Heusler GaVRu2 by phonons alone in r2SCAN, at 300 K → electron MFP at room temperature from r²SCAN 19.3 nm